Calculated properties

We ran r2SCAN on the 24 Ga atoms in Ga-Zn-O in the amorphous phase (Ga:Zn at. ratio 1:2) (pristine, quenched model 3) (remark: not checked against measurements; a learned potential made the glass) and found that its σ of the initial-state Ga 1s CLS over atoms is 0.35 eV, its lowest initial-state Ga 1s core-level shift (CLS) with respect to the mean binding energy is -0.77 eV and its highest Ga 1s binding energy shift from the atoms' average in the initial-state approximation is 0.51 eV. We ran r2SCAN on the 14 Ga atoms in a-In–Ga–Zn–O with cation ratio In:Ga:Zn = 3:1:1 (pristine, quenched model 8) (remark: not checked against measurements; a learned potential made the glass) and found that its σ of the initial-state Ga 1s CLS over atoms is 0.21 eV, its lowest initial-state Ga 1s core-level shift (CLS) with respect to the mean binding energy is -0.38 eV and its highest Ga 1s binding energy shift from the atoms' average in the initial-state approximation is 0.40 eV.